crystal & symmetry & method & frequency of the lowest Γ-point optical mode (negative values denote imaginary frequencies) [cm^-1] \\
\hline
HIOZr & R$\bar{3}$m & rVV10 & 53.37 \\
ScIn3Se6 & R3m & r2SCAN+D3(BJ) & -67.22 \\